DFT results

B4PAsSb2 in Pmm2, Si_As, 1 out of 8 by DFT (LDA) → theoretical maximum bandgap in the neighbourhood of the Fermi energy 0.233 eV, theoretical energy of the lowest unoccupied state relative to the highest occupied state 0.000 eV
Na5CuO2Te in P4/mmm, Sb_Te, 1 out of 4 by DFT (r2SCAN) → substitution energy 2.58 eV
ordered RbLiZnTe0.5S1.5 in C2 by DFT (r2SCAN) → CBM effective mass 0.26 m_e
Li6BiSb in C2/m by hybrid DFT (HSE06) → theoretical bandgap 0.84 eV
TaMnNi3Rh3 in Amm2 by AM05 → DOS within ~0.4 eV of E_F 1.021 states/eV per atom, DOS spin polarization near E_F 12.73 %, maximum site-projected spin moment 3.291 μB
ScCo2BSi in I4mm by PET-OMat-S (machine-learned potential) → E_form -0.68 eV per atom
Nb6Cr7 in R-3m, (10-11) slab, 4.2 Å slab by SevenNet-0 (machine-learned potential) → surface energy 2.85 J m⁻²
Al6C3N2 in R-3m, Fe_Al (next to 3 C), 1 out of 24 by DFT (r2SCAN) (remark: doubtful) → substitution energy 2.23 eV